First-principles data

At the DD-RSH-CAM level, the point defect Bi_{Te} in paratellurite (tellurium dioxide) (remark: this charge state isn't settled) shows a minimum Bi–O interatomic distance in charge state +3 of 2.10 Å, a Bi off-site displacement, q = +3 of 0.56 Å, a minimum Bi–O interatomic distance in charge state +2 of 2.26 Å, a Bi off-site displacement, q = +2 of 0.92 Å, a minimum Bi–O interatomic distance in charge state +1 of 2.09 Å and a Bi off-site displacement, q = +1 of 0.51 Å.